## Au₂Ag₃Y₄ (space group P3̄m1)
r²SCAN results
optical absorption per unit volume of a small spherical particle in water between 400 and 700 nm: 30 μm²/μm³
optical absorption per unit volume of a small spherical particle in water between 700 and 1350 nm: 5.1 μm²/μm³

## In₃Ir₂Zr₃ (space group P6̄2m)
r²SCAN results
modulus of the indium nuclear quadrupole coupling e²Qq/h: 178 MHz
maximum indium nuclear quadrupole resonance (NQR) frequency: 29.1 MHz

## RbKCaCl4 (space group I4mm)
r2SCAN+rVV10 results
valence-band separation E_v1 − E_v2: 0.00 eV

## RuW₄Ta₅ (space group P4/mmm)
r²SCAN results
modulus of elasticity in shear: 93.4 GPa
E: 251 GPa
Poisson's ratio ν: 0.34
calculated density: 17.4 g/cm³
B: 263 GPa
universal anisotropy index A^U: 0.15

## Rb2KGa3F12 (space group R-3m)
r²SCAN results
Bader partial charge averaged over Rb sites: 0.94 e
Bader partial charge averaged over K sites: 0.90 e
Bader partial charge averaged over Ga sites: 2.20 e
Bader partial charge averaged over F sites: -0.78 e

## C₂₄H₃₀N₈NiO₁₂ (space group P1̄)
HSE results
calculated direct gap E_g^dir: 0.92 eV

## ScTbS₃ (space group Pnma)
r2SCAN shifted to the HSE06 gap results
a-axis refractive index at 589 nm: 2.85
refractive index at 589 nm for light polarized along b: 2.76
c-axis refractive index at 589 nm: 2.77

## Bi₃BO₆ (space group Pnma)
r²SCAN results
hole effective mass along b: 0.99 m_e
m_h* along a: 2.2 m_e
hole effective mass along [001]: 3.3 m_e